Simulation summary

* Pb2Ge2TeSe3 (space group Cm): LDA Hill shear modulus 20.38 GPa, Young's modulus E in the Hill approximation 53.40 GPa, highest Γ-point phonon frequency of the simulation cell 167.8 cm^-1, Poisson's ratio (Voigt–Reuss–Hill average) 0.310, isotropic aggregate V_P 3.191 km/s, shear sound speed (polycrystalline) 1.675 km/s
* Al8P3As2Sb3 (space group Pm): PET-OMAD-S (machine-learned potential) Hill shear modulus 33.74 GPa, Young's modulus E in the Hill approximation 86.22 GPa, highest Γ-point phonon frequency of the simulation cell 412.2 cm^-1, Poisson's ratio (Voigt–Reuss–Hill average) 0.278, estimated Vickers hardness (empirical correlation) 5.095 GPa, isotropic aggregate V_P 5.552 km/s
* InBP2 (space group P3m1): MACE-MPA-0 (machine-learned potential) Hill shear modulus 23.44 GPa, Young's modulus E in the Hill approximation 63.31 GPa, elastic stiffness coefficient c11 84.00 GPa, elastic stiffness coefficient c12 40.85 GPa, elastic stiffness coefficient c13 69.54 GPa, elastic stiffness coefficient c33 181.7 GPa
* Pd2Pt2SiGe3 (space group I4mm): PET-OMAD-S (machine-learned potential) Hill shear modulus 42.13 GPa, Young's modulus E in the Hill approximation 115.8 GPa, elastic stiffness coefficient c11 240.4 GPa, elastic stiffness coefficient c12 70.15 GPa, elastic stiffness coefficient c13 119.7 GPa, elastic stiffness coefficient c33 312.1 GPa
* Ga4CdMgO8 (space group R3m): GFN1-xTB (tight binding) Hill shear modulus 33.06 GPa, Young's modulus E in the Hill approximation 89.20 GPa, elastic stiffness coefficient c11 161.4 GPa, elastic stiffness coefficient c12 76.00 GPa, elastic stiffness coefficient c13 67.20 GPa, elastic stiffness coefficient c33 145.2 GPa
* GeSiO4 (space group C2221): LDA Hill shear modulus 29.60 GPa, Young's modulus E in the Hill approximation 60.80 GPa
* Hg4TeSe3 (space group P-43m): GGA-PBE (remark: doubtful) Hill shear modulus 11.12 GPa, Young's modulus E in the Hill approximation 30.52 GPa, Poisson's ratio (Voigt–Reuss–Hill average) 0.373, isotropic aggregate V_P 2.702 km/s, shear sound speed (polycrystalline) 1.217 km/s, Debye temperature from elastic constants 128.4 K
* Ga4SbAs2P (space group P-42m): GFN1-xTB (tight binding) Hill shear modulus 28.96 GPa, Young's modulus E in the Hill approximation 74.74 GPa, highest Γ-point phonon frequency of the simulation cell 281.1 cm^-1
* In3PAsSb (space group P3m1): PET-OMAD-S (machine-learned potential) Hill shear modulus 22.98 GPa, Young's modulus E in the Hill approximation 60.02 GPa, elastic stiffness coefficient c11 85.49 GPa, elastic stiffness coefficient c12 35.14 GPa, elastic stiffness coefficient c13 31.77 GPa, elastic stiffness coefficient c33 96.64 GPa
* Mg2GeSiO6 (space group R3): rigid-ion Morse (force field) Hill shear modulus 88.37 GPa, Young's modulus E in the Hill approximation 230.2 GPa, elastic stiffness coefficient c11 382.4 GPa, elastic stiffness coefficient c12 158.6 GPa, elastic stiffness coefficient c13 88.77 GPa, elastic stiffness coefficient c33 327.3 GPa
* GeC3Si4O16 (space group C2): MACE-MPA-0 (machine-learned potential) Hill shear modulus 51.29 GPa, Young's modulus E in the Hill approximation 108.2 GPa, highest Γ-point phonon frequency of the simulation cell 1153 cm^-1, enthalpy of mixing ΔH_mix from the C2221 end members GeSiO4 and CSiO4 28.43 meV per atom
* TiZrSi2O8 (space group P1): GGA-PBEsol Hill shear modulus 15.22 GPa, Young's modulus E in the Hill approximation 31.66 GPa, Poisson's ratio (Voigt–Reuss–Hill average) 0.040, isotropic aggregate V_P 3.602 km/s, shear sound speed (polycrystalline) 2.493 km/s, Debye temperature from elastic constants 306.5 K
* WIn5AlO12 (space group P1): MACE-MPA-0 (machine-learned potential) Hill shear modulus 60.38 GPa, Young's modulus E in the Hill approximation 160.5 GPa, highest Γ-point phonon frequency of the simulation cell 813.9 cm^-1, enthalpy of mixing ΔH_mix from the R-3 end members In6WO12 and Al6WO12 20.99 meV per atom, Poisson's ratio (Voigt–Reuss–Hill average) 0.329, isotropic aggregate V_P 5.848 km/s
* In3ScN4 (space group Pm-3m): PET-OMAD-S (machine-learned potential) Hill shear modulus 107.9 GPa, Young's modulus E in the Hill approximation 270.5 GPa, enthalpy of mixing ΔH_mix from the Fm-3m end members ScN and InN 56.27 meV per atom, Poisson's ratio (Voigt–Reuss–Hill average) 0.254, isotropic aggregate V_P 6.586 km/s, shear sound speed (polycrystalline) 3.784 km/s
* ZrLa2BaO6 (space group P21/c): GGA-PBEsol Hill shear modulus 43.15 GPa, Young's modulus E in the Hill approximation 112.1 GPa, Poisson's ratio (Voigt–Reuss–Hill average) 0.299, isotropic aggregate V_P 5.023 km/s, shear sound speed (polycrystalline) 2.691 km/s
* Fe4Cr3TiS8 (space group P-3m1): SevenNet-l3i5 (machine-learned potential) (remark: not the ground state; doubtful: it relaxed to a cell whose proportions differ from the given one's by over 8%) Hill shear modulus 62.88 GPa, Young's modulus E in the Hill approximation 163.4 GPa, elastic stiffness coefficient c11 165.2 GPa, elastic stiffness coefficient c12 79.33 GPa, elastic stiffness coefficient c13 136.2 GPa, elastic stiffness coefficient c33 322.8 GPa
* AlGa3InY3N8 (space group Pm): PET-MAD-S 1.6+D3(BJ) (machine-learned potential) Hill shear modulus 46.51 GPa, Young's modulus E in the Hill approximation 125.9 GPa, highest Γ-point phonon frequency of the simulation cell 805.7 cm^-1, enthalpy of mixing ΔH_mix from the Pm end members In4Ga3AlN8 and Y4Ga3AlN8 0.444 meV per atom, Poisson's ratio (Voigt–Reuss–Hill average) 0.354, isotropic aggregate V_P 6.178 km/s
* InGaSeTe (space group R3m): PET-OMAD-S+D3(BJ) (machine-learned potential) Hill shear modulus 20.09 GPa, Young's modulus E in the Hill approximation 50.50 GPa, elastic stiffness coefficient c11 74.11 GPa, elastic stiffness coefficient c12 24.33 GPa, elastic stiffness coefficient c13 16.71 GPa, elastic stiffness coefficient c33 53.40 GPa
* Pd2TeS3 (space group Pc): PET-MAD-S 1.6 (machine-learned potential) (remark: doubtful: it relaxed to a cell whose proportions differ from the given one's by over 8%) Hill shear modulus 20.10 GPa, Young's modulus E in the Hill approximation 51.17 GPa, highest Γ-point phonon frequency of the simulation cell 464.2 cm^-1, Poisson's ratio (Voigt–Reuss–Hill average) 0.273, isotropic aggregate V_P 3.424 km/s, shear sound speed (polycrystalline) 1.913 km/s
* Li4CdP2 (space group R-3m): PET-MAD-S 1.6 (machine-learned potential) Hill shear modulus 23.57 GPa, Young's modulus E in the Hill approximation 57.20 GPa, elastic stiffness coefficient c11 75.20 GPa, elastic stiffness coefficient c12 8.09 GPa, elastic stiffness coefficient c13 6.99 GPa, elastic stiffness coefficient c33 109.0 GPa
* CdMgGe2P4 (space group I-4): MACE-MPA-0+D3(BJ) (machine-learned potential) Hill shear modulus 23.12 GPa, Young's modulus E in the Hill approximation 63.27 GPa, highest Γ-point phonon frequency of the simulation cell 365.2 cm^-1, Poisson's ratio (Voigt–Reuss–Hill average) 0.368, isotropic aggregate V_P 5.372 km/s, shear sound speed (polycrystalline) 2.454 km/s
* AlGaInN3 (space group P3m1): GGA-PBE Hill shear modulus 81.34 GPa, Young's modulus E in the Hill approximation 207.7 GPa, elastic stiffness coefficient c11 282.2 GPa, elastic stiffness coefficient c12 94.12 GPa, elastic stiffness coefficient c13 76.50 GPa
* SnMg2GeN4 (space group Pc): PET-OMat-S (machine-learned potential) Hill shear modulus 72.72 GPa, Young's modulus E in the Hill approximation 183.4 GPa, Poisson's ratio (Voigt–Reuss–Hill average) 0.261, isotropic aggregate V_P 6.955 km/s, shear sound speed (polycrystalline) 3.953 km/s, Debye temperature from elastic constants 553.6 K
* Pb2Si2GeC3 (space group Fmm2): MACE-MPA-0 (machine-learned potential) Hill shear modulus 34.71 GPa, Young's modulus E in the Hill approximation 94.23 GPa, highest Γ-point phonon frequency of the simulation cell 638.3 cm^-1